h-BN in P63/mmc, B on N's site next to N on B's site, at the measured lattice, charge 0, atom: N with 2 B at 1.34 to 1.47 Å and 1 N at 1.43 Å, part of the defect by r2SCAN ΔSCF (remark: such values missed their lab check) → N 1s core-level shift (CLS) referenced to the ideal bulk crystal 1.05 eV, initial-state contribution to the N 1s core-level shift relative to the perfect crystal 1.23 eV, screening contribution to the N 1s binding-energy shift with respect to the pristine crystal -0.18 eV
Si3N4/Al0.25Ga0.75N structure with polar interfaces, N atom (bonded to 1 H at 1.03 Å, 2 Si at 1.90 to 1.91 Å and 1 Ga at 2.12 Å; 4.0 Å from the defect's centre; 1.4 Å into the amorphous Si3N4 from the interface at the metal face (0001) of Al0.25Ga0.75N) at a Ga dangling bond (backed by three N) (charge +1; 1.1 Å into the Al0.25Ga0.75N from the interface at the metal face (0001) of Al0.25Ga0.75N) in a stack by HSE06 ΔSCF (remark: atoms' shifts narrowly missed their lab check; one small model of the interface) → ΔBE (N 1s, same atom, with defect minus without) 0.48 eV
Si(100)-(2×1) with two F atoms per dimer, one at each end, N atom (in C6H18N3Ti; bonded to 2 C and Ti; one of 3 alike) of reacted Ti(NMe2)4 (split into C6H18FN3Ti (with F from the slab, with no bond to the surface) and C2H6N (on Si)), coverage 0.85 per nm² by HSE06 ΔSCF on r2SCAN+rVV10 geometries (remark: not checked against measurements; other products may be lower) → N 1s binding energy shift relative to N bonded to 2 C and Ti in gas-phase TDMAT 0.86 eV
hydroxylated monoclinic HfO2(-111) slab carrying 2.3 terminal OH groups, 2.3 bridging OH groups and 2.3 H2O molecules per square nanometer of surface, N atom (in C9H17N2Zr; bonded to 2 C and Zr; N-C 1.45 Å, N-Zr 2.10 Å) of the adsorbed product of the step O-H* + ZrCp(NMe2)3 → O-Zr(C5H5)(NMe2)2* + HNMe2, coverage 0.76 per nm² by PBEsol ΔSCF on r2SCAN+rVV10 geometries (remark: not checked against measurements; the product may have lower forms) → core-electron binding-energy shift, N 1s, relative to N bonded to 2 C and Zr in ZrCp(NMe2)3 gas, averaged over 3 such sites -0.83 eV